DFT-PBE run on θ-Al2O3 (C2/m), +3.38% shear strain between [001] and [010] finished: strain energy = 2.221 meV/atom, τ = 2.160 GPa